Calculated properties

At the r²SCAN on HSE06 geometries level, Ta on Sn's site next to Zn on Sn's site in rutile SnO2 (space group P42/mnm) (charge +1, spin 1, about C1 symmetry, nucleus: Sn with 6 O at 2.02 to 2.19 Å, 4.93 Å from the atom with the most spin) shows a net spin on the atom (in its Voronoi cell) of -0.007 electrons. According to DFT-r2SCAN, a Ga atom (bonded to 4 O; 3.96 Å from the defect) at an O vacancy holding one H (charge +1; as H on metal; the missing O was bonded to 2 Ga and 1 Zn; nearest metals Ga at 2.1 Å, Zn at 2.4 Å, Ga at 2.5 Å, Ga at 2.6 Å and Zn at 3.2 Å) in amorphous gallium zinc oxide with an atomic Ga:Zn ratio of 2:1 (remark: not checked against measurements; a learned potential made the glass; without the cell's charged background, about 0.2 eV higher per unit of positive charge; with the core hole its sign may differ) has an initial-state Ga 1s binding-energy shift (relative to its element's mean in the defect-free film) of -0.33 eV and an initial-state Ga 1s binding-energy shift (relative to the same atom without the defect) of 0.07 eV. At the DLPNO-CCSD(T)/CBS//B3LYP-D4 plus ωB97M-V/SMD solvation level, the Si-N bond-breaking reaction in wet etching of silicon nitride by aqueous HF plus H3O⁺ (cluster model Si(OH)3-N(SiH3)2) (3 additional explicit water molecules, 1 M preassociated etchant, associative pathway) (remark: this method missed its lab check) shows a Gibbs energy of the reactant complex relative to the separated reactants (25 °C) of 19.4 kJ/mol. According to DFT-r2SCAN, the Be(Ga)–B(Ga) pair in gallium nitride (GaN) (total magnetization (μB): 1 for q = 0, 0 for q = -1) (remark: the pair isn't bound at some charges; this method missed its lab check) has a transition level above valence band (0/-1) of 0.41 eV and a transition level below conduction band (0/-1) of 1.95 eV. According to r²SCAN+rVV10 on rescaled r²SCAN geometries, O trapped at a vacancy of Mo in Mo2C (space group Pbcn) (remark: not checked against measurements; the lowest interstitial has a host atom off its site, which may take a high barrier to reach; in the undisturbed crystal it would dissolve less, bind to vacancies more strongly and perhaps move faster; a lower form may have been missed) has a log10 of the vacancies per host atom needed to trap half of the O (100 °C) of -17.0, a log10 of the vacancies per host atom needed to trap half of the O (400 °C) of -9.5 and a log10 of the vacancies per host atom needed to trap half of the O (800 °C) of -6.0. At the r²SCAN ΔSCF on r²SCAN+rVV10 geometries level, an N atom (bonded to 2 C and Si, and to Cu of the surface) of intact adsorbed trimethyl(pyrrolidino)silane on bare Cu(111) (coverage 0.67 per nm²) (remark: its lab check passed, but had no case like this) shows a core-level N 1s binding energy (from the Fermi level, calibrated to one measured line) of 398.57 eV. According to r²SCAN ΔSCF on r²SCAN+rVV10 geometries, an O atom (in C6H13O3V; bonded to C and V; accepting an H bond from O) of the adsorbed product of the step O-VO(OiPr)2* + H → O-VO(OiPr)(OCMe2)* + H2 (earlier: VO(OiPr)3 binds at O-H and loses OiPr as iPrOH) on α-cristobalite SiO2(101) surface with 4.9 single silanol groups per nm² (θ = 0.61 nm⁻²) (remark: its lab check passed, but had no case like this; the product may have lower forms) has a core-level O 1s binding energy (from the vacuum level of the adsorbate-free surface, calibrated to one measured line) of 536.26 eV, a core-level O 1s binding-energy shift (relative to the substrate's own line) of -1.72 eV, an initial-state part of the O 1s shift (relative to the substrate's own line) of -0.82 eV and a final-state (screening) part of the O 1s shift (relative to the substrate's own line) of -0.90 eV. At the DFT-HSE06 level, Hg(Ga) in monoclinic gallium(III) oxide (charge 0, spin 1/2, on the Ga site with 6 O at a mean 2.00 Å, about C1 symmetry, nucleus: Ga with 6 O at 1.94 to 2.04 Å, 3.13 Å from the atom with the most spin) shows a quadrupole coupling eQVzz/h of ⁶⁹Ga of -6.69 MHz, a field-gradient asymmetry η of 0.58, a net spin on the atom (in its Voronoi cell) of -0.001 electrons, a net s spin on the atom (in its PAW sphere) of -0.001 electrons, a net p spin on the atom (in its PAW sphere) of -0.002 electrons and a net d spin on the atom (in its PAW sphere) of 0.001 electrons.